r²SCAN+rVV10 run on glassy HfSiO4, reaction Si-O + H2S → Si-SH + H-O of one molecule with one Si-O bond, site: 1.66 Å Si–O bond (typical), attacked Si CN 4 (O), leaving O with 1 Si and 2 Hf neighbours at 100° and 101° to the bond, molecule present, not yet reacted (remark: a learned potential made the glass) finished: distance of the departing oxygen atom from the attacked silicon atom = 1.66 Å, distance from the molecule-derived S to the attacked Si site = 3.67 Å, S(molecule)–H(transferred) distance = 1.34 Å, distance between the leaving-group oxygen and the transferring hydrogen = 2.60 Å
rev-vdW-DF2 run on Ir(acac)3 adsorbed on Ir(211) precovered with 2.2 B per nm², 1.82 nm² cell, acac: acetylacetonate finished: q_ads (Bader) = 0.10 e, ΔΦ_ads = -1.72 eV, harmonic ν_max of the adsorbate = 3111 cm^-1
harmonic transition-state theory on RPBE//rev-vdW-DF2 run on the reaction HCOOH* → CHOH* + O* on Ru(10-15) precovered with 2.2 tmm per nm², 1.35 nm² cell, tmm: trimethylenemethane (remark: the layer rearranges into a lower form than its reference; the layer has a lower arrangement that the search missed; counts from the reactant's rearranged layer; the search may have missed a lower arrangement of the layer) finished: log10(k_rev/s⁻¹) at 300 °C, per site at unit coverages = 0.1
r²SCAN+rVV10 run on MoO2Cl2 on non-hydrogen-terminated diamond(100)(2×1) with symmetric dimer rows, non-dissociative adsorption, θ = 0.99 nm⁻² (remark: partly dissociated, with a bond stretched by over 18%) finished: shortest bond from adsorbate Mo to surface C = 2.08 Å, shortest bond from adsorbate Cl to surface C = 1.79 Å, shortest bond from adsorbate O to surface C = 1.41 Å, maximum change in Mo–Cl bond length upon adsorption = 0.573 Å, maximum change in Mo–O bond length upon adsorption = 0.296 Å